{"compound": "zincite (zinc oxide)", "system": "As_{Zn} center, charge state +1, free-carrier scattering neglected, defect concentration 1 × 10²⁰ cm⁻³", "method": "r2SCAN + T-matrix and Boltzmann transport", "remark": "this method missed its lab check on dopants that give free carriers; the defect's scattering is probably a little low; the longest shear waves are probably too slow", "mean phonon scattering rate at 0.5 THz due solely to defect-induced IFC changes [ns⁻¹]": 0.25, "mean phonon scattering rate at 1 THz due solely to defect-induced IFC changes [ns⁻¹]": 3.6}
{"compound": "β-silicon carbide", "system": "Be_{C} center, neutral charge state, spin moment 2 μ_B, defect density 1×10²⁰ cm⁻³", "method": "PBEsol (partly with r2SCAN force constants) + T-matrix and Boltzmann transport", "remark": "the same calculation in r2SCAN missed its lab check; leaves out scattering by the defect's spin or reorientation; from a small supercell, whose images affect the defect strongly", "mean phonon scattering rate at 2 THz due solely to defect-induced IFC changes [ns⁻¹]": 3.8, "mean phonon scattering rate at 3 THz due solely to defect-induced IFC changes [ns⁻¹]": 68, "mean phonon scattering rate at 4 THz due solely to defect-induced IFC changes [ns⁻¹]": 290, "mean phonon scattering rate at 6 THz due solely to defect-induced IFC changes [ns⁻¹]": 210, "mean phonon scattering rate at 8 THz due solely to defect-induced IFC changes [ns⁻¹]": 190, "mean phonon scattering rate at 12 THz due solely to defect-induced IFC changes [ns⁻¹]": 140}
{"compound": "β-gallium(III) oxide", "system": "N_{O} center, 1×10²⁰ cm⁻³ defects in charge state -1 on the threefold O site adjoining two tetrahedrally coordinated Ga, excluding scattering by free carriers", "method": "HSE06 (partly with r2SCAN force constants) + T-matrix and Boltzmann transport", "remark": "the same calculation in r2SCAN missed its lab check on dopants that give free carriers; the defect's scattering is probably a little low", "mean phonon scattering rate at 1.5 THz due solely to defect-induced IFC changes [ns⁻¹]": 0.26, "mean phonon scattering rate at 2 THz due solely to defect-induced IFC changes [ns⁻¹]": 1.4, "mean phonon scattering rate at 3 THz due solely to defect-induced IFC changes [ns⁻¹]": 4.6, "mean phonon scattering rate at 4 THz due solely to defect-induced IFC changes [ns⁻¹]": 22, "mean phonon scattering rate at 6 THz due solely to defect-induced IFC changes [ns⁻¹]": 36}
{"compound": "diamond cubic silicon", "system": "Fe_{Si} center, defect charge -1, spin moment 1 μ_B, 1×10²⁰ defects per cm³, phonon-electron scattering not included", "method": "r2SCAN + T-matrix and Boltzmann transport", "remark": "this method missed its lab check on dopants that give free carriers; leaves out scattering by the defect's spin or reorientation; rough, as its electronic state depends on the k-points", "mean phonon scattering rate at 1 THz due solely to defect-induced IFC changes [ns⁻¹]": 39, "mean phonon scattering rate at 1.5 THz due solely to defect-induced IFC changes [ns⁻¹]": 1300, "mean phonon scattering rate at 2 THz due solely to defect-induced IFC changes [ns⁻¹]": 160, "mean phonon scattering rate at 3 THz due solely to defect-induced IFC changes [ns⁻¹]": 60, "mean phonon scattering rate at 4 THz due solely to defect-induced IFC changes [ns⁻¹]": 87, "mean phonon scattering rate at 6 THz due solely to defect-induced IFC changes [ns⁻¹]": 93}
{"compound": "α-Al2O3", "space_group": "R-3c", "system": "interstitial Na, charge +1, no free-carrier scattering, 1e20 defects/cm³", "method": "HSE06 (partly with r2SCAN force constants) + T-matrix and Boltzmann transport", "remark": "the same calculation in r2SCAN missed its lab check on dopants that give free carriers; the defect's scattering is probably a little low", "mean phonon scattering rate at 2 THz due solely to defect-induced IFC changes [ns⁻¹]": 0.27, "mean phonon scattering rate at 3 THz due solely to defect-induced IFC changes [ns⁻¹]": 1.5, "mean phonon scattering rate at 4 THz due solely to defect-induced IFC changes [ns⁻¹]": 5.1, "mean phonon scattering rate at 6 THz due solely to defect-induced IFC changes [ns⁻¹]": 42, "mean phonon scattering rate at 8 THz due solely to defect-induced IFC changes [ns⁻¹]": 130, "mean phonon scattering rate at 12 THz due solely to defect-induced IFC changes [ns⁻¹]": 170}
{"compound": "zinc-blende GeSi", "space_group": "F-43m", "system": "Nb on Ge's site, ordered model, charge -1, 2 unpaired electrons, no free-carrier scattering, 1e20 defects/cm³", "method": "PBEsol (partly with r2SCAN force constants) + T-matrix and Boltzmann transport", "remark": "the same calculation in r2SCAN missed its lab check on dopants that give free carriers; leaves out scattering by the defect's spin or reorientation; from a small supercell, whose images affect the defect strongly; the real, disordered material conducts heat much less well", "mean phonon scattering rate at 0.5 THz due solely to defect-induced IFC changes [ns⁻¹]": 0.060, "mean phonon scattering rate at 1 THz due solely to defect-induced IFC changes [ns⁻¹]": 1.1, "mean phonon scattering rate at 1.5 THz due solely to defect-induced IFC changes [ns⁻¹]": 7.5, "mean phonon scattering rate at 2 THz due solely to defect-induced IFC changes [ns⁻¹]": 100, "mean phonon scattering rate at 3 THz due solely to defect-induced IFC changes [ns⁻¹]": 89, "mean phonon scattering rate at 4 THz due solely to defect-induced IFC changes [ns⁻¹]": 72}
{"compound": "monoclinic HfO2", "space_group": "P21/c", "system": "interstitial H, charge +1, no free-carrier scattering, 1e20 defects/cm³", "method": "HSE06 (partly with r2SCAN force constants) + T-matrix and Boltzmann transport", "remark": "the same calculation in r2SCAN missed its lab check on dopants that give free carriers; the defect's scattering is probably a little low; the host's anharmonic force constants fit less well than usual", "mean phonon scattering rate at 1.5 THz due solely to defect-induced IFC changes [ns⁻¹]": 0.40, "mean phonon scattering rate at 2 THz due solely to defect-induced IFC changes [ns⁻¹]": 1.4, "mean phonon scattering rate at 3 THz due solely to defect-induced IFC changes [ns⁻¹]": 9.9, "mean phonon scattering rate at 4 THz due solely to defect-induced IFC changes [ns⁻¹]": 23, "mean phonon scattering rate at 6 THz due solely to defect-induced IFC changes [ns⁻¹]": 41, "mean phonon scattering rate at 8 THz due solely to defect-induced IFC changes [ns⁻¹]": 50}
{"compound": "zinc-blende GaAs", "space_group": "F-43m", "system": "interstitial Li, charge +1, no free-carrier scattering, 1e20 defects/cm³", "method": "HSE06 (partly with r2SCAN force constants) + T-matrix and Boltzmann transport", "remark": "the same calculation in r2SCAN missed its lab check on dopants that give free carriers; the defect's scattering is probably a little low", "mean phonon scattering rate at 0.5 THz due solely to defect-induced IFC changes [ns⁻¹]": 0.0018, "mean phonon scattering rate at 1 THz due solely to defect-induced IFC changes [ns⁻¹]": 0.046, "mean phonon scattering rate at 1.5 THz due solely to defect-induced IFC changes [ns⁻¹]": 0.46, "mean phonon scattering rate at 2 THz due solely to defect-induced IFC changes [ns⁻¹]": 6.0, "mean phonon scattering rate at 3 THz due solely to defect-induced IFC changes [ns⁻¹]": 30, "mean phonon scattering rate at 4 THz due solely to defect-induced IFC changes [ns⁻¹]": 4.4}